r2SCAN+D4 gives a (10-17) slab of Bi<sub>4</sub>TeSe<sub>2</sub> (space group R-3m, No. 166) a surface formation energy of 0.46 J/m2.
r2SCAN+U+rVV10 predicts that CsTlMnCl4 (space group P4/nmm) has an average sound velocity v<sub>m</sub> of 1.31 km s⁻¹, a maximum speed of sound in any direction of 3.42 km s⁻¹, a slowest speed of sound in any crystal direction of 0.65 km s⁻¹, a polycrystalline acoustic impedance of 12.5 MRayl and a κ<sub>min</sub> (Cahill, 300 K) of 0.31 W/(m·K).